Computed values

amorphous gallium-zinc oxide (5:1 Ga:Zn), O atom (bonded to 3 Ga at 1.84 to 1.95 Å), quenched, defect-free, sample ID 3 by HSE06 on r2SCAN geometries (remark: such values missed their lab check; a learned potential made the glass) → ¹⁷O quadrupole coupling constant (C_Q) 6.33 MHz
amorphous Ga2O3, O atom (bonded to 3 Ga; 2.57 Å from the defect) at an O vacancy holding one H (charge +1; as H on metal; the missing O was bonded to 3 Ga; nearest metals Ga at 1.8 Å, Ga at 2.2 Å, Ga at 2.3 Å, Ga at 3.1 Å and Ga at 3.6 Å) by LAK on r2SCAN geometries (remark: such values missed their lab check; a learned potential made the glass) → ¹⁷O quadrupole coupling constant (C_Q) 5.22 MHz
amorphous 1:3:2 indium-gallium-zinc oxide, O atom (bonded to 3 Ga; 2.86 Å from the defect) at interstitial H (charge +1; as a hydroxyl; nearest metals Ga at 2.4 Å, In at 2.5 Å, In at 2.5 Å, Zn at 2.7 Å and Ga at 2.9 Å) by LAK on r2SCAN geometries (remark: such values missed their lab check; a learned potential made the glass) → ¹⁷O quadrupole coupling constant (C_Q) 5.47 MHz
amorphous indium-gallium oxide (1:5 In:Ga), O atom (bonded to 1 In and 2 Ga; 2.59 Å from the defect) at an O vacancy holding one H (charge +1; as H on metal; the missing O was bonded to 4 Ga; nearest metals Ga at 1.9 Å, Ga at 2.2 Å, Ga at 2.3 Å, Ga at 2.5 Å and Ga at 3.3 Å) by HSE06 on r2SCAN geometries (remark: such values missed their lab check; a learned potential made the glass) → ¹⁷O quadrupole coupling constant (C_Q) 6.34 MHz
amorphous 1:4:1 indium-gallium-zinc oxide, O atom (bonded to 2 Ga and 1 Zn; 2.90 Å from the defect) at an O vacancy holding two H (charge 0; as two H on metals; the missing O was bonded to 1 In, 1 Ga and 1 Zn; nearest metals Ga at 1.7 Å, Zn at 2.1 Å, In at 2.3 Å, Ga at 3.3 Å and Ga at 3.7 Å) by r2SCAN (remark: such values missed their lab check; a learned potential made the glass) → ¹⁷O quadrupole coupling constant (C_Q) 6.42 MHz, electric field gradient asymmetry parameter 0.34
amorphous indium-gallium oxide (2:1 In:Ga), O atom (bonded to 3 In and 1 Ga; 3.20 Å from the defect) at an O vacancy holding one H (charge +1; as H on metal; the missing O was bonded to 2 In and 1 Ga; nearest metals In at 1.9 Å, Ga at 2.0 Å, In at 2.5 Å, In at 3.4 Å and In at 3.4 Å) by r2SCAN (remark: such values missed their lab check; a learned potential made the glass) → ¹⁷O quadrupole coupling constant (C_Q) 4.41 MHz, electric field gradient asymmetry parameter 0.63
amorphous indium-zinc oxide (5:1 In:Zn), O atom (bonded to 3 In and 1 Zn; 2.75 Å from the defect) at an O vacancy (charge +2; the missing O was bonded to 2 In and 1 Zn; nearest metals Zn at 2.3 Å, In at 2.3 Å, In at 2.5 Å, Zn at 3.0 Å and Zn at 3.1 Å) by r2SCAN (remark: such values missed their lab check; a learned potential made the glass) → ¹⁷O quadrupole coupling constant (C_Q) 2.58 MHz, electric field gradient asymmetry parameter 0.86
amorphous InGaZnO₄ quenched at 270 K/ps, O atom (bonded to 2 In and 2 Zn; 3.59 Å from the defect) at an O vacancy with one H 4.6 Å away (charge +1; as H on metal; the missing O was bonded to 1 In and 3 Zn; the metals nearest to the vacant site are Zn at 1.9 Å, Zn at 2.3 Å, In at 2.6 Å, Zn at 2.9 Å and Ga at 3.2 Å) by HSE06 on r2SCAN geometries (remark: such values missed their lab check; a learned potential made the glass; includes a lasting rearrangement of the glass) → ¹⁷O quadrupole coupling constant (C_Q) -2.07 MHz
amorphous gallium-zinc oxide (2:1 Ga:Zn), O atom (bonded to 3 Ga at 1.89 to 1.97 Å), quenched, defect-free, sample ID 5 by r2SCAN (remark: such values missed their lab check; a learned potential made the glass) → ¹⁷O quadrupole coupling constant (C_Q) 6.04 MHz, electric field gradient asymmetry parameter 0.13
amorphous gallium-zinc oxide (1:2 Ga:Zn), O atom (bonded to 4 Zn; 3.63 Å from the defect) at interstitial H (charge -1; as a hydroxyl; nearest metals Ga at 2.4 Å, Ga at 2.6 Å, Zn at 2.6 Å, Zn at 2.8 Å and Zn at 3.0 Å) by LAK on r2SCAN geometries (remark: such values missed their lab check; a learned potential made the glass; metals trap two of the electrons, and in HSE06 such forms are almost never as stable as charge +1) → ¹⁷O quadrupole coupling constant (C_Q) -1.26 MHz
amorphous indium-gallium oxide (1:2 In:Ga), O atom (bonded to 1 In and 2 Ga; 2.99 Å from the defect) at an O vacancy holding one H (charge +1; as H on metal; the missing O was bonded to 1 In and 2 Ga; nearest metals Ga at 1.7 Å, In at 2.0 Å, Ga at 2.6 Å, Ga at 3.3 Å and In at 3.4 Å) by LAK on r2SCAN geometries (remark: such values missed their lab check; a learned potential made the glass) → ¹⁷O quadrupole coupling constant (C_Q) 5.21 MHz
amorphous Ga-Zn oxide (Ga:Zn = 1:5), O atom (bonded to 4 Zn; 3.57 Å from the defect) at interstitial H (charge +1; as a hydroxyl; nearest metals Zn at 2.4 Å, Zn at 2.5 Å, Zn at 2.6 Å, Zn at 2.8 Å and Zn at 2.8 Å) by HSE06 on r2SCAN geometries (remark: such values missed their lab check; a learned potential made the glass) → ¹⁷O quadrupole coupling constant (C_Q) -2.43 MHz